IrMn (space group P4/mmm), -1.5% uniaxial strain along [110] | GGA-PBE | density of states N(E) averaged over approximately E_F ± 0.2 eV 0.908 states/eV per atom | ⟨v_F⟩ 5.157 10⁵ m/s | spin polarization near the Fermi level 16.27 %
Mo1 Re1 S4 (space group No. 187), at 1 GPa | PBE+D3(BJ) | density of states N(E) averaged over approximately E_F ± 0.2 eV 0.536 states/eV per atom
Co3 Ir3 Mo1 Ta1 (space group No. 6) | GGA-PBE | density of states N(E) averaged over approximately E_F ± 0.2 eV 0.713 states/eV per atom | spin polarization near the Fermi level 13.25 % | largest local spin magnetic moment μ_spin 0.605 Bohr magnetons
NbMoS4 (space group P-6m2), +1% uniaxial strain along [11-20], other dimensions held | PBE+D3(BJ) | density of states N(E) averaged over approximately E_F ± 0.2 eV 0.433 states/eV per atom | elastic strain energy 0.938 meV atom⁻¹ | longitudinal stress in uniaxial tension (+) or compression (−) 1.958 GPa
MgAg5Cd4 (space group P4/mmm), -2% biaxial strain in the (110) plane | GGA-PBE | density of states N(E) averaged over approximately E_F ± 0.2 eV 0.245 states/eV per atom
C54-TiSi2, at 4 GPa | RPBE | density of states N(E) averaged over approximately E_F ± 0.2 eV 0.358 states/eV per atom
Mo1 N4 Nb2 Zr1 (space group No. 10), +1.6% uniaxial strain along [010], other dimensions held | GGA-PBEsol | density of states N(E) averaged over approximately E_F ± 0.2 eV 0.298 states/eV per atom | elastic strain energy 3.999 meV atom⁻¹ | longitudinal stress in uniaxial tension (+) or compression (−) 7.534 GPa
Li3In2 (space group R-3m) | LAK | density of states N(E) averaged over approximately E_F ± 0.2 eV 0.202 states/eV per atom
YCI, sheet | r²SCAN | density of states N(E) averaged over approximately E_F ± 0.2 eV 0.294 states/eV per atom
S7 Se1 Sn2 Ti2, 2D sheet, +0.8% uniaxial strain along a shortest lattice vector | GGA-PBEsol | density of states N(E) averaged over approximately E_F ± 0.2 eV 0.156 states/eV per atom | uniaxial stress (tension positive) 0.467 N/m
Pb1 Si3 Sn6 (space group No. 8), -4.5% uniaxial strain along [100] | GGA-PBE | density of states N(E) averaged over approximately E_F ± 0.2 eV 0.051 states/eV per atom
Ir4 Ti1 Zr1 (space group No. 216), at 5 GPa | BLYP | density of states N(E) averaged over approximately E_F ± 0.2 eV 1.085 states/eV per atom
Fe1 Ni2 Rh1 (space group No. 216), on the lattice of FeCoNi2 | GGA-PBEsol | density of states N(E) averaged over approximately E_F ± 0.2 eV 1.226 states/eV per atom | ⟨v_F⟩ 2.195 10⁵ m/s | spin polarization near the Fermi level 3.05 % | largest local spin magnetic moment μ_spin 2.659 Bohr magnetons
D022 VNi3 | r²SCAN | density of states N(E) averaged over approximately E_F ± 0.2 eV 0.617 states/eV per atom | ⟨v_F⟩ 2.914 10⁵ m/s
Si5C4Ge (space group R3m) | vdW-DF-C09 (remark: doubtful: the cells may differ in a second way, such as a distortion that only some of them made, so their differences needn't come from the stated change) | density of states N(E) averaged over approximately E_F ± 0.2 eV 0.178 states/eV per atom
LaTe (space group Fm-3m), on the lattice of InTe | LDA (VWN) | density of states N(E) averaged over approximately E_F ± 0.2 eV 0.644 states/eV per atom | ⟨v_F⟩ 6.782 10⁵ m/s
Ga2 In1 N2 Sb1 (space group No. 156) | r2SCAN+rVV10 | density of states N(E) averaged over approximately E_F ± 0.2 eV 0.208 states/eV per atom
Ge1 Sn1 (space group No. 216) | PW91 (remark: doubtful) | density of states N(E) averaged over approximately E_F ± 0.2 eV 0.051 states/eV per atom
WTi3Si2Ge2 (space group Pm) | GGA-PBEsol | density of states N(E) averaged over approximately E_F ± 0.2 eV 0.526 states/eV per atom
Co1 Ge2 (space group No. 164), at 4 GPa | GGA-PBEsol | density of states N(E) averaged over approximately E_F ± 0.2 eV 0.603 states/eV per atom | ⟨v_F⟩ 4.031 10⁵ m/s
theta-TaN | GGA-PBEsol | density of states N(E) averaged over approximately E_F ± 0.2 eV 0.036 states/eV per atom | polycrystalline shear modulus in the Voigt-Reuss-Hill approximation 256.0 GPa | polycrystalline Young's modulus (Hill) 622.4 GPa | C11 673.5 GPa | C12 219.2 GPa | C13 162.2 GPa [experiment: TaN (hexagonal): Young's modulus = 590 GPa]
B2 NiAl (space group No. 221) | PBE+SOC | density of states N(E) averaged over approximately E_F ± 0.2 eV 0.427 states/eV per atom | ⟨v_F⟩ 7.219 10⁵ m/s
Zr2Si3C3Sn2 (space group R3m), on the lattice of Pb2Si3C3Sn2 | LDA | density of states N(E) averaged over approximately E_F ± 0.2 eV 0.518 states/eV per atom
HgIn5 (space group P-6m2) | r2SCAN+D4 | density of states N(E) averaged over approximately E_F ± 0.2 eV 0.421 states/eV per atom